Simulation summary

HfF4 (100), reaction Hf(C2H5)2* + F* + C2H6(g) → Hf(C2H5)3* + HF(g) at a top Hf atom (originally bonded to 6 F), 1.52 nm^2 surface supercell; r2SCAN+rVV10 (remark: not checked against measurements); reaction energy for uptake of the ligand 3.03 eV
hydroxylated m-ZrO2(-111), bridging OH coverage 4.5 nm⁻², reaction C4H9O2* + H2 → C4H10O2 + H* at a full inhibitor layer of butanal (bound by butanal + H* → C4H9O*; 3.0 per nm²), 1.33 nm² slab cell, gas phase at 10 Pa; transition-state theory on HSE06-D3(BJ)//r2SCAN+rVV10 (remark: r2SCAN+rVV10 missed its lab check on layers' densities and losses; the reference surface relaxed to a lower form); Ea(from adsorbed state, 250 °C) in the Arrhenius rate law 1.25 eV; log k (base 10, k in s⁻¹) for the surface reaction from the adsorbed state at 250 °C -1.2; log10 kr (reverse reaction, kr in s⁻¹) at 250 °C 11.2; Arrhenius activation energy for product desorption into the gas phase at 250 °C 1.53 eV; log10 of the desorption rate constant of the gaseous product in s⁻¹ at 250 °C 3.6; log10 γ (γ = reaction probability per collision) at 250 °C -21.9
gas-phase reaction IrF6 + NH3 → IrF5(NH2) + HF; transition-state theory on r2SCAN-D4//PBE0-D3(BJ) (remark: not checked against measurements; the barrier from the reactants' complex may be much higher); log10 of the rate per molecule in s⁻¹ at a co-reactant partial pressure of 100 Pa and 200 °C -8.7; log10 of the rate per molecule in s⁻¹ at a co-reactant partial pressure of 100 Pa and 300 °C -6.2; log10 of the rate per molecule in s⁻¹ at a co-reactant partial pressure of 100 Pa and 400 °C -4.5
monoclinic (P21/c) HfO2 supercell with 6.25 Sr atoms per 100 cation sites and 3.12 compensating vacancies per 100 O sites, with the dopants filling consecutive cation planes stacked along [001] of the polar phase, no applied stress or strain, modeled with a Hf30Sr2O62 cell; LDA; one third of the trace of the static dielectric tensor at fixed strain 17.2; smallest eigenvalue of the static εr tensor at zero strain change 14.7; intermediate principal value of the clamped static dielectric tensor 17.6; greatest principal value of the static relative permittivity tensor at zero strain change 19.2
gaseous YCp3, name: tris(cyclopentadienyl)yttrium; binary-encounter-Bethe (BEB) theory on Hartree-Fock orbitals with an ωB97M-V threshold (remark: not checked against measurements; Hartree-Fock's electronic state may differ from DFT's); electron-impact ionisation rate coefficient for Maxwellian electrons at kT = 2 eV 2.1e-15 m³/s; electron-impact ionisation rate coefficient for Maxwellian electrons at kT = 3 eV 1.2e-14 m³/s; electron-impact ionisation rate coefficient for Maxwellian electrons at kT = 5 eV 6.2e-14 m³/s; electron-impact ionisation rate coefficient for Maxwellian electrons at kT = 10 eV 2.8e-13 m³/s
step in which adsorbed IrF6 and adsorbed Si react to give adsorbed IrF5 and adsorbed SiF on Ir(111); RPBE//rev-vdW-DF2 (remark: this method puts whole depositions too far uphill); reaction energy relative to isolated adsorbed species, without coadsorbate interactions -2.36 eV
amorphous InGaZnO4 of low density (5.53 g/cm³), Zn atom (bonded to 4 O; to 5 O without the defect; 1.74 Å from the defect) at an O vacancy (charge 0; the missing O was bonded to 1 In, 1 Ga and 1 Zn; nearest metals Ga at 1.5 Å, Zn at 1.7 Å, In at 2.1 Å, Ga at 2.8 Å and Ga at 3.3 Å); HSE06 on r2SCAN geometries (remark: such values missed their lab check; a learned potential made the glass); C_Q(⁶⁷Zn) 13.4 MHz
Cu (copper) (space group #225), brittle cleavage on a (111) plane containing an interstitial hydrogen layer, H areal density 36.17 nm⁻², i.e. 2 per 2D primitive cell, uncharged cell, interlayer spacing 2.06 Å at the cut; RPBE on rescaled r2SCAN geometries (remark: the guests by themselves already part the crystal); change in relaxed cleavage energy per hydrogen atom (energy of segregation from the crystal to the cleaved surface, negative means embrittlement) -0.43 eV; relative change in relaxed W_sep vs. the pure crystal -107.0 %
Si-H bond cleavage in Si(GeH3)F2-H (a cluster model of SiGe) by F⁻ in aqueous solution, 3 extra explicit H2O, [etchant] = 1 M, associative pathway; PBE0-D3(BJ)/SMD//B3LYP-D4 (remark: this method missed its lab check; the change with temperature is unreliable); log10 of the pseudo-first-order Eyring rate constant per bond in s⁻¹ at 80 °C and 1 mol/L etchant 1.3
amorphous In-Ga-Zn oxide (In:Ga:Zn = 1:3:6), O atom (bonded to 1 Ga and 2 Zn; to 2 Ga and 2 Zn without the defect; 3.11 Å from the defect) at interstitial H (charge -1; as a hydroxyl; nearest metals Ga at 2.4 Å, Zn at 2.5 Å, Zn at 2.6 Å, Zn at 2.7 Å and Ga at 2.9 Å); r2SCAN (remark: not checked against measurements; a learned potential made the glass; metals trap two of the electrons, and in HSE06 such forms are almost never as stable as charge +1; includes a lasting rearrangement of the glass; without the cell's charged background, about 0.2 eV higher per unit of positive charge; with the core hole its sign may differ); O 1s XPS binding energy shift (initial-state approximation) referenced to the mean of all O sites in the defect-free film -0.07 eV; O 1s binding energy shift in the initial-state approximation, relative to the same atom without the defect -0.64 eV
CoSi2(111) (bare, Si-Co-Si termination), surface Co atom (bonded to 7 Si, and to Mo of the adsorbate; 0.5 Å below the adsorbate-free surface's top heavy atom) beside intact adsorbed MoO2Cl2, adsorbed at an areal density of 0.91/nm²; r2SCAN ΔSCF on r2SCAN+rVV10 geometries (remark: its lab check passed, but had no case like this; partly dissociated, with a bond stretched by over 18%); EB(Co 2p3/2) − EB(substrate Co 2p3/2) -0.09 eV; Co 2p3/2 core-level shift excluding final-state screening, relative to the same line of the substrate 0.16 eV; Co 2p3/2 XPS shift due to final-state effects, measured from the substrate's own peak -0.25 eV
ZnO (zinc monoxide) (space group #186), oxygen vacancy at the (0001) I1 stacking fault, net charge 0 e; PBEsol on r2SCAN geometries (remark: not checked against measurements); segregation energy at the site closest to the fault plane (negative = bound) -0.013 eV
MoP (molybdenum monophosphide) (space group #187), freestanding NW (wire axis ∥ [0001], D = 1.56 nm), wire stoichiometry Mo21P21, 42 atoms in the 1D unit cell; PBEsol + non-self-consistent spin-orbit coupling on rescaled r2SCAN geometries (remark: functionals differ widely on its moments; its moments gain little, and may vanish with more k-points; run without spin, though it may be magnetic); g(EF), electronic density of states per atom at the Fermi level 0.771 states/(eV atom)
cubic yttrium sesquioxide, Zr replacing Y, lowest-energy configuration for each charge state; DD-r2SCAN (remark: the supercell may bias an open shell's anisotropy; not checked against measurements); P_min (q = 0), lowest principal value of the elastic dipole tensor Pij (P > 0 for expansion) -7.0 eV; intermediate principal elastic dipole component, charge 0 (sign convention: positive = expansive) -3.4 eV; highest principal component of the elastic dipole tensor, P_max (charge state 0, positive for expansion of the host) -3.4 eV
bare RuAl(110) surface, surface Ru atom (bonded to H, 6 Al and 4 Ru, and to Si of the adsorbate; 0.1 Å above the adsorbate-free surface's top heavy atom; one of 2 alike) beside reacted SiH3 (split into SiH (on Ru) and 2 × H (on Ru)), adsorbed at an areal density of 1.00/nm²; PBEsol ΔSCF on r2SCAN+rVV10 geometries (remark: its lab check passed, but had no case like this; other products may be lower); EB(Ru 3d5/2) − EB(substrate Ru 3d5/2) 0.34 eV
Si(100)-p(2×2) (clean, buckled dimers), C atom (in C5H7O; bonded to 3 H and C; one of 2 alike) of reacted acetylacetone (enol) (split into C5H7O (on Si) and OH (on Si)), adsorbed at an areal density of 0.85/nm²; r2SCAN ΔSCF on r2SCAN+rVV10 geometries (remark: other products may be lower; less sure, as electrons probably drifted into a level that the hole pulls down); C 1s core-electron binding energy (CEBE) from the adsorbate-free substrate's vacuum level on a scale anchored to one measured line 290.17 eV
CaAu (space group Cmcm), r2SCAN structure, axes a < c < b; r2SCAN; resistivity–mean free path product for transport along a, constant-λ approximation 19.4 ×10⁻¹⁶ Ω m²; ρλ along the b axis at constant λ 15.8 ×10⁻¹⁶ Ω m²; c-axis ρ₀λ figure of merit in the constant-mean-free-path approximation 10.0 ×10⁻¹⁶ Ω m²; constant-mean-free-path ρλ (harmonic mean over the three principal axes) 14.0 ×10⁻¹⁶ Ω m²
platinum solute at the Σ9 (114)[1-10] coincidence-site-lattice symmetric tilt boundary in bcc molybdenum, energetically preferred site, 0.84 nm² of boundary area per solute atom; r2SCAN; shortest Pt-Mo distance from the solute 2.56 Å; q_Bader of the Pt solute -1.55 e; V_Vor(Pt solute) 15.2 Å^3
a 4-atom Au cluster on monolayer WS2, lowest form found, unreacted with the surface; r2SCAN+rVV10 (remark: this method missed its lab check); binding energy per atom relative to isolated adatoms (positive = bound) 1.33 eV; energy required to detach a single atom from the cluster onto the bare surface as an isolated adatom 2.13 eV; energy per atom above the bulk-metal reference 1.53 eV; cluster binding energy per atom with respect to atoms in vacuum (> 0 if bound) 2.29 eV; fragmentation energy into adsorbed clusters of 2 and 2 atoms 1.26 eV
Al (aluminium) (space group #225), Mo_Al + H_i defect complex, 4.35 Å pair in a 108-site cell, 1 host atom common to both first shells, H–Al coordination number 4; RPBE on rescaled r2SCAN geometries (remark: not checked against measurements; takes r2SCAN's k-mesh correction, which is too large for this functional; may not be converged with the k-mesh); binding energy (positive for attraction) -0.038 eV
cyclo-[C(C(CH)(CH3))CHCHC(CH3)CHCH] on Ru(0001); rev-vdW-DF2; closest C(ads)–Ru(surf) contact 2.06 Å; longest C-C bond length in the adsorbate 1.51 Å
bare NiSi(010), in the setting Pnma, whose b is the shortest axis, reaction H2 → H* + H*, 1.13 nm² cell; r2SCAN+rVV10 (remark: this method missed its lab check on barriers; the slab has a lower form); reaction barrier from the adsorbed state 0.45 eV; transition-state energy relative to the separated reactants 0.12 eV
clean W(110) surface, surface W atom (bonded to H and 10 W; level with the adsorbate-free surface's top heavy atom; one of 2 alike) beside reacted MeSH (split into CH3S (on W) and H (on W)), adsorbed at an areal density of 0.88/nm²; r2SCAN on r2SCAN+rVV10 geometries (remark: other products may be lower); Bader charge on W in the ground state 0.12 e; final-state partial charge on W from Bader analysis, including the charge of the core hole -0.46 e; max–min spread in initial-state W 4f7/2 chemical shifts among like atoms 0.07 eV
clean Rh(111) surface, Cl atom (in AlCl2; bonded to Al, and to Rh of the surface) of reacted AlCl3 (split into AlCl2 (on Rh) and Cl (on Rh)), adsorbed at an areal density of 1.01/nm²; r2SCAN on r2SCAN+rVV10 geometries (remark: other products may be lower); Bader charge on Cl in the ground state -0.67 e; final-state partial charge on Cl from Bader analysis, including the charge of the core hole -0.09 e; number of electrons gained by the adsorbate on core-hole formation from Bader analysis, which overestimates the charge transfer 0.56
Pd2In (space group Pnma), r2SCAN structure, axes b < a < c; HSE06 + Boltzmann transport with a constant relaxation time (remark: the same calculation in r2SCAN missed its lab check on Hall coefficients for a constant mean free path; the mean Hall coefficient's sign depends on the scattering that is assumed; so anisotropic that a polycrystal's value can lie far from the mean); ordinary low-field Hall coefficient RH for B ∥ a at 295 K (negative for electrons) 0.860 ×10⁻¹⁰ m³/C; weak-field ordinary Hall coefficient at 295 K with the magnetic field along the b axis -1.39 ×10⁻¹⁰ m³/C; low-field ordinary Hall coeff. (295 K, B ∥ c, n-type negative) 1.33 ×10⁻¹⁰ m³/C; orientationally averaged weak-field ordinary Hall coefficient at 295 K 0.266 ×10⁻¹⁰ m³/C
monoclinic hafnium(IV) oxide, Hf monovacancy next to the H interstitial, charge -3, atom: Hf with 7 O at 1.94 to 2.38 Å, 2.9 Å from the defect; r2SCAN; ground-state Bader charge of Hf 2.61 e; shift in the QTAIM atomic charge of Hf from its value in the defect-free crystal -0.04 e
single Co atom on suspended pristine single-layer 1H-WSe2, 4% biaxial tension applied, at its landing site; r2SCAN+rVV10 (remark: this method missed its lab check); distance from the sheet's mid-plane 2.49 Å
gadolinium-doped wurtzite GaN (4.17% of cation sites), zero pressure, one Ga46Gd2N48 SQS; HSE06 (remark: the same calculation in r2SCAN+rVV10 missed its lab check); in-plane optical dielectric constant (perpendicular to c) 5.20; εzz^∞ (z ∥ c) 5.33
sphalerite-structure GaN:B (12.5 at.% of cations), zero pressure, one Ga42B6N48 SQS; r2SCAN+rVV10 (remark: not checked against measurements); lattice parameter a 4.380 Å
HBr adsorbed on an amorphous SiO2 surface carrying 4.1 F per nm², intact molecule, surface coverage 0.69 nm^-2; HSE06-D3//r2SCAN+rVV10 (remark: not checked against measurements; one small patch, and a learned potential made the glass; the surface is metastable, as it has a lower form); E_ads (negative for stable adsorption) -0.36 eV
a-InGaZnO (In:Ga:Zn = 4:2:3), O atom (bonded to 4 In; 3.00 Å from the defect) at interstitial H (charge +1; as a hydroxyl; nearest metals In at 2.7 Å, Ga at 2.7 Å, In at 2.8 Å, In at 2.8 Å and Ga at 3.2 Å); HSE06 on r2SCAN geometries (remark: such values missed their lab check; a learned potential made the glass); ¹⁷O C_Q 2.01 MHz
wurtzite Al0.75Sc0.25N with Zr on 6.25% of the cation sites and compensating vacancies on 2.08% of the cation sites, (0001) film at +3% biaxial strain, one quasi-random Al32Sc12Zr3N48 cell; r2SCAN+rVV10; ECN(Al) 3.9; mean bond length at Al sites 1.924 Å; ECN(Sc) 4.3; mean bond length at Sc sites 2.123 Å; ECN(Zr) 4.6; mean bond length at Zr sites 2.124 Å